DFT results

Calculations on Sc3O2S2 (R-3m) with LDA yield a spin-fluctuation repulsion parameter μₛ of 0.16.